Computed values

We ran PET-OMat-S (machine-learned potential) on a neutral N-site vacancy (V_{N}) (4-fold site) in rhombohedral zirconium(IV) nitride [R-3m, rhombohedral] (N-rich case, periodic cell with 28 atoms) and found that its defect formation energy is 2.18 eV.

When a neutral Ga interstitial (Ga_{i}) in rhombohedral Cr3 Ga1 Se8 Ti1 [R3m, rhombohedral] (relative to the pure elements, supercell of 26 atoms) is calculated with PBEsol, the defect formation energy is 0.91 eV.

We ran r²SCAN+SOC on monoclinic Mo2 V7 W2(100) [C2/m, monoclinic] (5.4 Å thin film) (remark: doubtful: it includes the strain energy of another functional's geometry) and found that its surface energy is 3.32 J/m².

When tetragonal Al1 Mg2 Zn2(100) [P4/mbm, tetragonal] (9.9 Å thin film) is calculated with HSE06, the calculated band gap is 0.00 eV.